Calculated properties

| Formula | Symmetry | System | Functional | Density of states within about 0.4 eV of the Fermi level [states/eV per atom] |
|---|---|---|---|---|
| TaVCN | Pmm2, #25 | (2,2) superlattice | PBE | 0.572 |